Ca-doped wurtzite ZnO with Ca on 8.33% of cation sites, (0001) layer biaxially strained by +3%, one Zn44Ca4O48 quasirandom cell, no configurational averaging by r²SCAN+rVV10 => effective CN of Zn 4.0, average bond length of Zn 1.991 Å, effective CN of Ca 4.3, average bond length of Ca 2.242 Å, effective CN of O 3.9, average bond length of O 2.000 Å
anatase TiO2 supercell of 16 formula units with 1 Ti replaced by Zn and 1 O vacancy, lowest-energy configuration found, zero stress, space group Pm by r²SCAN+rVV10 (remark: not checked against measurements) => effective coordination number (ECN) of zinc 4.6, largest zinc shift from the ideal position 0.25 Å, largest oxygen shift from the ideal position 0.75 Å
wurtzite-type ZnO substituted with lithium on 8.33% of the cation sites and compensating oxygen vacancies on 4.17% of the oxygen sites, no applied stress, one SQS realization with cell contents Zn44Li4O46 by r²SCAN+rVV10 => effective CN of Zn 3.9, average bond length of Zn 1.958 Å, effective CN of Li 3.2, average bond length of Li 1.888 Å, effective CN of O 4.0, average bond length of O 1.954 Å
wurtzite ZnO with Be on 25% of the cation sites, (0001) film at -1% biaxial strain, one quasi-random Zn36Be12O48 cell by r²SCAN+rVV10 => effective CN of Zn 4.0, average bond length of Zn 1.951 Å, effective CN of Be 3.9, average bond length of Be 1.678 Å, effective CN of O 3.4, average bond length of O 1.836 Å
ZnO (wurtzite), (0001) layer biaxially strained by +3% by r²SCAN+rVV10 => effective CN of Zn 4.0, average bond length of Zn 1.988 Å, effective CN of O 4.0, average bond length of O 1.988 Å
Mg-doped wurtzite ZnO with Mg on 41.7% of cation sites, no applied stress, one SQS realization with cell contents Zn28Mg20O48 by r²SCAN+rVV10 => effective CN of Zn 4.0, average bond length of Zn 1.972 Å, effective CN of Mg 4.0, average bond length of Mg 1.962 Å, effective CN of O 4.0, average bond length of O 1.968 Å
rock-salt ZnO with 2.08% Ti substitution and 2.08% compensating cation vacancies (both per cation site), no applied stress, one SQS realization with cell contents Zn46TiO48 by r²SCAN+rVV10 => effective CN of Zn 5.9, average bond length of Zn 2.124 Å, effective CN of Ti 6.0, average bond length of Ti 1.975 Å, effective CN of O 5.8, average bond length of O 2.120 Å
Ca-doped wurtzite ZnS with Ca on 16.7% of cation sites, no applied stress, one SQS realization with cell contents Zn40Ca8S48 by r²SCAN+rVV10 => effective CN of Zn 4.0, average bond length of Zn 2.341 Å, effective CN of Ca 4.1, average bond length of Ca 2.669 Å, effective CN of S 3.7, average bond length of S 2.364 Å
polar orthorhombic (Pca21) Hf0.5Zr0.5O2 with Zn on 6.25% of the cation sites and compensating vacancies on 3.12% of the O sites, stress-free, one quasi-random Hf15Zr15Zn2O62 cell by r²SCAN+rVV10 => effective CN of Zn 4.8, average bond length of Zn 2.065 Å, effective CN of Hf 6.6, average bond length of Hf 2.123 Å, effective CN of Zr 6.6, average bond length of Zr 2.141 Å
layered hexagonal (held flat) ZnO with Be on 50% of the cation sites, stress-free, one quasi-random Zn24Be24O48 cell by r²SCAN+rVV10 => effective CN of Zn 3.7, average bond length of Zn 1.941 Å, effective CN of Be 3.2, average bond length of Be 1.622 Å, effective CN of O 2.6, average bond length of O 1.688 Å
wurtzite Zn0.67Mg0.33O with Sr on 8.33% of the cation sites, stress-free, one quasi-random Zn28Mg16Sr4O48 cell by r²SCAN+rVV10 => effective CN of Zn 4.0, average bond length of Zn 1.979 Å, effective CN of Mg 4.0, average bond length of Mg 1.974 Å, effective CN of Sr 4.1, average bond length of Sr 2.332 Å
column-ordered Mg-substituted ZnO (50% of cations, whole columns along c) in the layered hexagonal structure with the buckling fixed at zero, variable-cell relaxation to zero stress, Zn24Mg24O48 supercell by r²SCAN+rVV10 => effective CN of Zn 4.8, average bond length of Zn 2.044 Å, effective CN of Mg 4.8, average bond length of Mg 2.033 Å, effective CN of O 4.8, average bond length of O 2.039 Å
wurtzite Zn0.67Mg0.33O with Ti on 2.08% of the cation sites and compensating vacancies on 2.08% of the cation sites, stress-free, one quasi-random Zn30Mg16TiO48 cell by r²SCAN+rVV10 => effective CN of Zn 4.0, average bond length of Zn 1.968 Å, effective CN of Mg 4.0, average bond length of Mg 1.963 Å, effective CN of Ti 3.9, average bond length of Ti 1.837 Å
Li-Al co-doped wurtzite ZnO with 25% Li and 25% Al on the cation sites, no applied stress, one SQS realization with cell contents Zn24Li12Al12O48 by r²SCAN+rVV10 => effective CN of Zn 3.8, average bond length of Zn 1.953 Å, effective CN of Li 3.8, average bond length of Li 1.940 Å, effective CN of Al 3.8, average bond length of Al 1.774 Å
Li-Sc co-doped wurtzite ZnO with 4.17% Li and 4.17% Sc on the cation sites, no applied stress, one SQS realization with cell contents Zn44Li2Sc2O48 by r²SCAN+rVV10 => effective CN of Zn 4.0, average bond length of Zn 1.966 Å, effective CN of Li 4.0, average bond length of Li 1.969 Å, effective CN of Sc 4.0, average bond length of Sc 1.987 Å
Sr-doped layered hexagonal ZnO (25% of cation sites, layers held flat), no applied stress, one SQS realization with cell contents Zn36Sr12O48 by r²SCAN+rVV10 => effective CN of Zn 3.8, average bond length of Zn 2.005 Å, effective CN of Sr 4.9, average bond length of Sr 2.395 Å, effective CN of O 3.4, average bond length of O 2.041 Å
Na-Ga co-doped wurtzite ZnO with 16.7% Na and 16.7% Ga on the cation sites, no applied stress, one SQS realization with cell contents Zn32Na8Ga8O48 by r²SCAN+rVV10 => effective CN of Zn 3.8, average bond length of Zn 1.961 Å, effective CN of Na 3.9, average bond length of Na 2.192 Å, effective CN of Ga 3.9, average bond length of Ga 1.862 Å
tetragonal (P42/nmc) Hf0.5Zr0.5O2 with Zn on 3.12% of the cation sites and compensating vacancies on 1.56% of the O sites, clamped to the polar phase's (111) plane at 0% biaxial strain, in its own lowest orientation, one quasi-random Zr16Hf15ZnO63 cell by r²SCAN+rVV10 => effective CN of Zn 3.6, average bond length of Zn 1.966 Å, effective CN of Hf 6.5, average bond length of Hf 2.130 Å, effective CN of Zr 6.6, average bond length of Zr 2.151 Å
wurtzite ZnO with Cd on 25% of the cation sites, (0001) film at +1% biaxial strain, one quasi-random Zn36Cd12O48 cell by r²SCAN+rVV10 => effective CN of Zn 4.0, average bond length of Zn 1.979 Å, effective CN of Cd 4.0, average bond length of Cd 2.184 Å, effective CN of O 3.8, average bond length of O 2.010 Å
Mg-doped zinc-blende ZnO (25% of cations replaced), no applied stress, one SQS realization with cell contents Zn36Mg12O48 by r²SCAN+rVV10 => effective CN of Zn 4.0, average bond length of Zn 1.969 Å, effective CN of Mg 4.0, average bond length of Mg 1.958 Å, effective CN of O 4.0, average bond length of O 1.966 Å
vacancy-compensated Na-substituted B1-Zn0.67Mg0.33O (dopant cation fraction 4.17%, 2.08% of O sites empty), no applied stress, one SQS realization with cell contents Zn30Mg16Na2O47 by r²SCAN+rVV10 => effective CN of Zn 5.7, average bond length of Zn 2.114 Å, effective CN of Mg 6.0, average bond length of Mg 2.104 Å, effective CN of Na 6.0, average bond length of Na 2.241 Å
monoclinic (P21/c) Hf0.5Zr0.5O2 with Zn on 3.12% of the cation sites and compensating vacancies on 1.56% of the O sites, stress-free, one quasi-random Zr16Hf15ZnO63 cell by r²SCAN+rVV10 => effective CN of Zn 5.5, average bond length of Zn 2.118 Å, effective CN of Hf 6.7, average bond length of Hf 2.124 Å, effective CN of Zr 6.6, average bond length of Zr 2.136 Å
tetragonal (P42/nmc) ZrO2 with Zn on 3.12% of the cation sites and Mo on 3.12% of the cation sites, stress-free, one quasi-random Zr30ZnMoO64 cell by r²SCAN+rVV10 => effective CN of Zn 4.6, average bond length of Zn 2.065 Å, effective CN of Zr 6.6, average bond length of Zr 2.150 Å, effective CN of Mo 4.0, average bond length of Mo 1.803 Å
polar orthorhombic (Pca21) ZrO2 with Zn on 3.12% of the cation sites and compensating vacancies on 1.56% of the O sites, (111) layer biaxially strained by -2%, one Zr31ZnO63 quasirandom cell, no configurational averaging by r²SCAN+rVV10 => effective CN of Zn 4.9, average bond length of Zn 2.066 Å, effective CN of Zr 6.7, average bond length of Zr 2.130 Å, effective CN of O 3.4, average bond length of O 2.128 Å
Zn-Ti co-doped wurtzite Al0.75Sc0.25N with 8.33% Zn and 8.33% Ti on the cation sites, no applied stress, one SQS realization with cell contents Al28Sc12Ti4Zn4N48 by r²SCAN+rVV10 => effective CN of Zn 3.9, average bond length of Zn 2.047 Å, effective CN of N 3.8, average bond length of N 1.940 Å
Mg-doped wurtzite ZnO with Mg on 33.3% of cation sites, (0001) layer biaxially strained by -1%, one Zn32Mg16O48 quasirandom cell, no configurational averaging by r²SCAN+rVV10 => effective CN of Zn 4.0, average bond length of Zn 1.965 Å, effective CN of Mg 4.0, average bond length of Mg 1.953 Å, effective CN of O 4.0, average bond length of O 1.961 Å
Ca-doped layered hexagonal ZnO (4.17% of cation sites, layers held flat), no applied stress, one SQS realization with cell contents Zn46Ca2O48 by r²SCAN+rVV10 => effective CN of Zn 4.4, average bond length of Zn 2.027 Å, effective CN of Ca 4.9, average bond length of Ca 2.217 Å, effective CN of O 4.4, average bond length of O 2.032 Å
Zn-doped tetragonal (P42/nmc) ZrO2 with Zn on 3.12% of cation sites and compensating vacancies on 1.56% of O sites, no applied stress, one SQS realization with cell contents Zr31ZnO63 by r²SCAN+rVV10 => effective CN of Zn 3.7, average bond length of Zn 1.976 Å, effective CN of Zr 6.6, average bond length of Zr 2.153 Å, effective CN of O 3.3, average bond length of O 2.149 Å
vacancy-compensated Y-doped Zn0.67Mg0.33O in the layered hexagonal phase, kept flat, with 8.33% Y and 4.17% vacancies per cation site, no applied stress, one SQS realization with cell contents Zn26Mg16Y4O48 by r²SCAN+rVV10 => effective CN of Zn 4.6, average bond length of Zn 2.042 Å, effective CN of Mg 4.7, average bond length of Mg 2.030 Å, effective CN of Y 4.4, average bond length of Y 2.171 Å
rock salt ZnO with Li on 4.17% of the cation sites and In on 4.17% of the cation sites, stress-free, one quasi-random Zn44Li2In2O48 cell by r²SCAN+rVV10 => effective CN of Zn 5.9, average bond length of Zn 2.127 Å, effective CN of In 6.0, average bond length of In 2.155 Å, effective CN of Li 5.8, average bond length of Li 2.178 Å
Na-Ga co-doped wurtzite ZnO with 25% Na and 25% Ga on the cation sites, no applied stress, one SQS realization with cell contents Zn24Na12Ga12O48 by r²SCAN+rVV10 => effective CN of Zn 3.8, average bond length of Zn 1.963 Å, effective CN of Na 4.0, average bond length of Na 2.204 Å, effective CN of Ga 3.7, average bond length of Ga 1.853 Å
vacancy-compensated Sc-doped ZnO in the layered hexagonal phase, kept flat, with 4.17% Sc and 2.08% vacancies per cation site, no applied stress, one SQS realization with cell contents Zn45Sc2O48 by r²SCAN+rVV10 => effective CN of Zn 4.4, average bond length of Zn 2.023 Å, effective CN of Sc 4.7, average bond length of Sc 2.036 Å, effective CN of O 4.3, average bond length of O 2.024 Å